Relaxed structures from a DFT study of BHOC(CH3)(CHC(CH3)(O)) adsorbed on Pt(111)

They can include metastable forms and reference structures, such as a clean host or a free molecule. Learned potentials proposed many of the starting structures, and made any amorphous part.

A slab (BC5H8O2Pt76), relaxed in rev-vdW-DF2 with the first 38 atoms held:
92
Lattice="12.1874 0 0 -6.0937 10.5546 0 0 0 25" pbc="T T F"
Pt 0 0 6
Pt 4.811 0.555 6
Pt 9.622 1.111 6
Pt 2.245 1.667 6
Pt 7.056 2.222 6
Pt -0.321 2.777 6
Pt 4.49 3.333 6
Pt 9.301 3.889 6
Pt 1.924 4.444 6
Pt 6.735 5 6
Pt -0.641 5.555 6
Pt 4.169 6.111 6
Pt -3.207 6.666 6
Pt 1.604 7.222 6
Pt 6.414 7.777 6
Pt -0.962 8.333 6
Pt 3.849 8.888 6
Pt -3.528 9.444 6
Pt 1.283 9.999 6
Pt 3.207 0.37 8.283
Pt 8.018 0.926 8.283
Pt 0.641 1.481 8.283
Pt 5.452 2.037 8.283
Pt 10.263 2.592 8.283
Pt 2.886 3.148 8.283
Pt 7.697 3.703 8.283
Pt 0.321 4.259 8.283
Pt 5.132 4.814 8.283
Pt -2.245 5.37 8.283
Pt 2.566 5.925 8.283
Pt 7.377 6.481 8.283
Pt 0 7.036 8.283
Pt 4.811 7.592 8.283
Pt -2.566 8.147 8.283
Pt 2.245 8.703 8.283
Pt -5.132 9.258 8.283
Pt -0.321 9.814 8.283
Pt 4.49 10.369 8.283
Pt 11.238 1.283 10.54
Pt 8.663 2.4 10.526
Pt -1.261 4.058 10.537
Pt 3.531 4.621 10.539
Pt 8.35 5.174 10.524
Pt 0.961 5.736 10.521
Pt 5.778 6.296 10.534
Pt -1.593 6.855 10.546
Pt 3.19 7.413 10.528
Pt -4.162 7.964 10.535
Pt 5.457 9.074 10.536
Pt 2.873 10.185 10.533
Pt 1.631 0.182 10.581
Pt 6.389 0.735 10.576
Pt 3.856 1.843 10.579
Pt 1.313 2.914 10.587
Pt 6.075 3.509 10.572
Pt 0.618 8.523 10.556
Pt -1.924 9.627 10.586
Pt 9.649 1.104 12.829
Pt 7.117 2.214 12.827
Pt -0.311 2.761 12.843
Pt 9.325 3.877 12.831
Pt 1.891 4.474 12.786
Pt 6.766 5.01 12.825
Pt -0.635 5.545 12.834
Pt 4.165 6.146 12.797
Pt -3.203 6.618 12.809
Pt 1.585 7.237 12.832
Pt 6.403 7.77 12.83
Pt 3.852 8.894 12.823
Pt 1.301 9.991 12.837
Pt -6.073 10.542 12.837
Pt 4.534 3.379 12.879
Pt -3.539 9.373 12.909
Pt 4.857 0.577 12.966
Pt 2.291 1.628 13.003
Pt -0.974 8.333 12.953
B -2.362 8.796 14.625
C 4.348 0.606 15.001
C 3.04 1.406 14.993
O 4.017 3.6 14.989
H -2.665 7.774 15.21
C 3.128 2.812 15.415
H 2.254 0.855 15.526
O -2.016 9.85 15.452
H 5.82 2.131 15.556
H 6.347 0.436 15.761
C 5.498 1.126 15.85
H 1.138 3.019 16.165
C 2.161 3.321 16.44
H 2.223 4.412 16.523
H 5.177 1.14 16.908
H 2.387 2.858 17.415

A slab (BC5H8O2Pt76), relaxed in rev-vdW-DF2 with the first 38 atoms held:
92
Lattice="12.1874 0 0 -6.0937 10.5546 0 0 0 25" pbc="T T F"
Pt 0 0 6
Pt 4.811 0.555 6
Pt 9.622 1.111 6
Pt 2.245 1.667 6
Pt 7.056 2.222 6
Pt -0.321 2.777 6
Pt 4.49 3.333 6
Pt 9.301 3.889 6
Pt 1.924 4.444 6
Pt 6.735 5 6
Pt -0.641 5.555 6
Pt 4.169 6.111 6
Pt -3.207 6.666 6
Pt 1.604 7.222 6
Pt 6.414 7.777 6
Pt -0.962 8.333 6
Pt 3.849 8.888 6
Pt -3.528 9.444 6
Pt 1.283 9.999 6
Pt 3.207 0.37 8.283
Pt 8.018 0.926 8.283
Pt 0.641 1.481 8.283
Pt 5.452 2.037 8.283
Pt 10.263 2.592 8.283
Pt 2.886 3.148 8.283
Pt 7.697 3.703 8.283
Pt 0.321 4.259 8.283
Pt 5.132 4.814 8.283
Pt -2.245 5.37 8.283
Pt 2.566 5.925 8.283
Pt 7.377 6.481 8.283
Pt 0 7.036 8.283
Pt 4.811 7.592 8.283
Pt -2.566 8.147 8.283
Pt 2.245 8.703 8.283
Pt -5.132 9.258 8.283
Pt -0.321 9.814 8.283
Pt 4.49 10.369 8.283
Pt 3.86 1.837 10.52
Pt 1.279 2.954 10.539
Pt 6.113 3.503 10.531
Pt 3.543 4.62 10.525
Pt 8.342 5.18 10.527
Pt 0.96 5.742 10.53
Pt 5.776 6.3 10.536
Pt -1.612 6.855 10.531
Pt 3.213 7.41 10.534
Pt -4.186 7.965 10.541
Pt 0.642 8.527 10.547
Pt -1.941 9.631 10.538
Pt 1.556 0.173 10.584
Pt 6.428 0.721 10.558
Pt 11.217 1.294 10.579
Pt 8.675 2.38 10.577
Pt -1.273 4.052 10.573
Pt 5.439 9.092 10.582
Pt 2.888 10.181 10.584
Pt 4.839 0.543 12.839
Pt 2.297 1.651 12.781
Pt 7.048 2.225 12.841
Pt 4.502 3.322 12.825
Pt 9.259 3.931 12.83
Pt 1.953 4.453 12.795
Pt 6.726 5.003 12.829
Pt -0.662 5.598 12.826
Pt 4.178 6.086 12.825
Pt -3.227 6.683 12.831
Pt 1.58 7.193 12.813
Pt 6.394 7.779 12.839
Pt -0.974 8.342 12.829
Pt -3.53 9.439 12.84
Pt -0.325 2.85 12.881
Pt 3.815 8.829 12.904
Pt 12.142 0.006 12.998
Pt 9.614 1.154 12.966
Pt 1.297 9.991 12.954
B 2.59 9.288 14.62
C 11.469 0.396 14.99
C 9.989 0.798 14.999
O 0.206 2.612 14.984
H 2.05 8.367 15.204
C 0.245 1.424 15.408
O 3.127 10.256 15.45
H 5.513 10 15.522
H 10.093 2.913 15.562
H 8.495 2.138 15.759
C 9.58 1.99 15.851
H 1.749 0.11 16.167
C 1.282 1.071 16.43
H 2.044 1.857 16.493
H 9.806 1.762 16.908
H 0.797 0.943 17.412

A slab (BC5H8O2Pt76), relaxed in rev-vdW-DF2 with the first 38 atoms held:
92
Lattice="12.1874 0 0 -6.0937 10.5546 0 0 0 25" pbc="T T F"
Pt 0 0 6
Pt 4.811 0.555 6
Pt 9.622 1.111 6
Pt 2.245 1.667 6
Pt 7.056 2.222 6
Pt -0.321 2.777 6
Pt 4.49 3.333 6
Pt 9.301 3.889 6
Pt 1.924 4.444 6
Pt 6.735 5 6
Pt -0.641 5.555 6
Pt 4.169 6.111 6
Pt -3.207 6.666 6
Pt 1.604 7.222 6
Pt 6.414 7.777 6
Pt -0.962 8.333 6
Pt 3.849 8.888 6
Pt -3.528 9.444 6
Pt 1.283 9.999 6
Pt 3.207 0.37 8.283
Pt 8.018 0.926 8.283
Pt 0.641 1.481 8.283
Pt 5.452 2.037 8.283
Pt 10.263 2.592 8.283
Pt 2.886 3.148 8.283
Pt 7.697 3.703 8.283
Pt 0.321 4.259 8.283
Pt 5.132 4.814 8.283
Pt -2.245 5.37 8.283
Pt 2.566 5.925 8.283
Pt 7.377 6.481 8.283
Pt 0 7.036 8.283
Pt 4.811 7.592 8.283
Pt -2.566 8.147 8.283
Pt 2.245 8.703 8.283
Pt -5.132 9.258 8.283
Pt -0.321 9.814 8.283
Pt 4.49 10.369 8.283
Pt 1.609 0.174 10.533
Pt 6.403 0.734 10.54
Pt 11.218 1.289 10.525
Pt 3.852 1.844 10.535
Pt 8.658 2.404 10.529
Pt 1.284 2.955 10.532
Pt 6.106 3.525 10.535
Pt 3.546 4.635 10.53
Pt 0.959 5.739 10.54
Pt 3.213 7.404 10.521
Pt 5.461 9.058 10.546
Pt 2.873 10.169 10.537
Pt -1.276 4.091 10.571
Pt 8.354 5.207 10.575
Pt 5.796 6.31 10.555
Pt -1.607 6.847 10.579
Pt -4.161 7.959 10.586
Pt 0.596 8.513 10.585
Pt -1.931 9.604 10.582
Pt 12.155 0.028 12.811
Pt 4.796 0.556 12.838
Pt 9.608 1.101 12.832
Pt 2.249 1.69 12.83
Pt 7.043 2.211 12.831
Pt -0.319 2.752 12.828
Pt 4.498 3.338 12.826
Pt 9.273 3.843 12.829
Pt 1.962 4.438 12.798
Pt 6.729 4.995 12.835
Pt 4.204 6.127 12.833
Pt 1.654 7.242 12.785
Pt 3.846 8.894 12.832
Pt 1.27 10.008 12.839
Pt -0.62 5.497 12.881
Pt -3.573 9.499 12.904
Pt -3.201 6.62 12.968
Pt 6.433 7.794 12.954
Pt -1.008 8.318 12.996
B -4.66 8.772 14.621
O -0.165 5.836 14.99
C -2.918 7.057 15.001
C -1.568 7.785 14.991
H -5.394 9.547 15.206
C -0.398 7.001 15.414
O -3.915 7.952 15.449
H -1.649 8.743 15.521
H -2.339 5.021 15.565
H 8.117 5.416 15.764
C -3.047 5.804 15.854
H 0.792 8.613 16.152
C 0.528 7.583 16.438
H 1.433 6.972 16.532
H -2.878 6.079 16.911
H 0.009 7.637 17.41

A slab (BC5H8O2Pt76), relaxed in rev-vdW-DF2 with the first 38 atoms held:
92
Lattice="12.1874 0 0 -6.0937 10.5546 0 0 0 25" pbc="T T F"
Pt 0 0 6
Pt 4.811 0.555 6
Pt 9.622 1.111 6
Pt 2.245 1.667 6
Pt 7.056 2.222 6
Pt -0.321 2.777 6
Pt 4.49 3.333 6
Pt 9.301 3.889 6
Pt 1.924 4.444 6
Pt 6.735 5 6
Pt -0.641 5.555 6
Pt 4.169 6.111 6
Pt -3.207 6.666 6
Pt 1.604 7.222 6
Pt 6.414 7.777 6
Pt -0.962 8.333 6
Pt 3.849 8.888 6
Pt -3.528 9.444 6
Pt 1.283 9.999 6
Pt 3.207 0.37 8.283
Pt 8.018 0.926 8.283
Pt 0.641 1.481 8.283
Pt 5.452 2.037 8.283
Pt 10.263 2.592 8.283
Pt 2.886 3.148 8.283
Pt 7.697 3.703 8.283
Pt 0.321 4.259 8.283
Pt 5.132 4.814 8.283
Pt -2.245 5.37 8.283
Pt 2.566 5.925 8.283
Pt 7.377 6.481 8.283
Pt 0 7.036 8.283
Pt 4.811 7.592 8.283
Pt -2.566 8.147 8.283
Pt 2.245 8.703 8.283
Pt -5.132 9.258 8.283
Pt -0.321 9.814 8.283
Pt 4.49 10.369 8.283
Pt 6.396 0.734 10.545
Pt 11.234 1.279 10.534
Pt 8.658 2.395 10.522
Pt 6.097 3.514 10.531
Pt -1.269 4.056 10.527
Pt 3.528 4.628 10.533
Pt 8.354 5.195 10.547
Pt 0.972 5.736 10.523
Pt 5.773 6.298 10.533
Pt 3.192 7.413 10.534
Pt 5.452 9.071 10.536
Pt 2.866 10.175 10.536
Pt 1.621 0.158 10.589
Pt 3.839 1.836 10.553
Pt 1.3 2.935 10.551
Pt -1.597 6.863 10.572
Pt -4.15 7.953 10.591
Pt 0.596 8.514 10.598
Pt -1.93 9.625 10.585
Pt 9.631 1.107 12.825
Pt 7.079 2.228 12.823
Pt -0.292 2.749 12.835
Pt 4.496 3.385 12.813
Pt 9.318 3.853 12.801
Pt 1.929 4.44 12.83
Pt 6.718 4.996 12.82
Pt -0.603 5.515 12.779
Pt 4.156 6.127 12.83
Pt 1.6 7.226 12.837
Pt 6.373 7.781 12.828
Pt 3.834 8.895 12.831
Pt 1.284 10.015 12.842
Pt 6.086 10.552 12.843
Pt 4.834 0.628 12.902
Pt -3.236 6.623 12.88
Pt 2.264 1.664 12.955
Pt -0.989 8.376 13.001
Pt -3.554 9.434 12.974
B 3.665 1.186 14.623
O -2.717 6.397 14.992
C -1.738 8.588 14.995
C -3.045 9.387 15.009
H 3.964 2.218 15.195
C -1.82 7.18 15.409
O 3.319 0.143 15.461
H -0.949 9.139 15.525
H -4.516 7.861 15.56
H -5.043 9.555 15.772
C -4.194 8.864 15.857
H 0.177 6.991 16.148
C -0.839 6.663 16.416
H -0.882 5.569 16.472
H -3.872 8.846 16.915
H -1.071 7.094 17.405

A slab (BC5H8O2Pt76), relaxed in rev-vdW-DF2 with the first 38 atoms held:
92
Lattice="12.1874 0 0 -6.0937 10.5546 0 0 0 25" pbc="T T F"
Pt 0 0 6
Pt 4.811 0.555 6
Pt 9.622 1.111 6
Pt 2.245 1.667 6
Pt 7.056 2.222 6
Pt -0.321 2.777 6
Pt 4.49 3.333 6
Pt 9.301 3.889 6
Pt 1.924 4.444 6
Pt 6.735 5 6
Pt -0.641 5.555 6
Pt 4.169 6.111 6
Pt -3.207 6.666 6
Pt 1.604 7.222 6
Pt 6.414 7.777 6
Pt -0.962 8.333 6
Pt 3.849 8.888 6
Pt -3.528 9.444 6
Pt 1.283 9.999 6
Pt 3.207 0.37 8.283
Pt 8.018 0.926 8.283
Pt 0.641 1.481 8.283
Pt 5.452 2.037 8.283
Pt 10.263 2.592 8.283
Pt 2.886 3.148 8.283
Pt 7.697 3.703 8.283
Pt 0.321 4.259 8.283
Pt 5.132 4.814 8.283
Pt -2.245 5.37 8.283
Pt 2.566 5.925 8.283
Pt 7.377 6.481 8.283
Pt 0 7.036 8.283
Pt 4.811 7.592 8.283
Pt -2.566 8.147 8.283
Pt 2.245 8.703 8.283
Pt -5.132 9.258 8.283
Pt -0.321 9.814 8.283
Pt 4.49 10.369 8.283
Pt 6.409 0.735 10.536
Pt 11.24 1.283 10.534
Pt 8.664 2.407 10.517
Pt 1.298 2.943 10.547
Pt -1.282 4.071 10.526
Pt 8.332 5.191 10.538
Pt 0.964 5.732 10.522
Pt 5.784 6.304 10.542
Pt -1.609 6.855 10.532
Pt 3.216 7.393 10.537
Pt 0.636 8.508 10.532
Pt 5.471 9.072 10.541
Pt 2.899 10.176 10.524
Pt 1.629 0.193 10.596
Pt 3.855 1.846 10.584
Pt 6.063 3.52 10.584
Pt 3.547 4.606 10.576
Pt -4.148 7.997 10.572
Pt -1.93 9.65 10.605
Pt 12.181 0.006 12.844
Pt 9.636 1.114 12.824
Pt 7.11 2.248 12.782
Pt -0.341 2.793 12.807
Pt 9.306 3.899 12.829
Pt 1.901 4.488 12.799
Pt 6.742 5.016 12.841
Pt -0.648 5.56 12.823
Pt 4.181 6.116 12.839
Pt -3.202 6.676 12.835
Pt 1.622 7.221 12.829
Pt 6.427 7.78 12.841
Pt -0.945 8.293 12.836
Pt 3.869 8.889 12.829
Pt 1.337 9.973 12.795
Pt 4.868 0.482 12.887
Pt 2.217 1.698 12.947
Pt 4.464 3.297 13.004
Pt -3.538 9.468 13.052
O 5.398 0.81 14.984
C 2.604 1.906 14.978
C 3.925 2.692 14.992
B -3.403 9.945 15.017
C 5.109 1.948 15.438
H 1.416 3.683 15.375
H 3.805 3.647 15.521
O 2.711 0.619 15.59
H 0.538 2.142 15.6
C 1.506 2.645 15.729
H -3.319 9.002 15.765
H 6.215 3.573 16.27
C 5.976 2.526 16.513
H 6.896 1.943 16.624
H 1.76 2.651 16.804
H 5.419 2.53 17.465
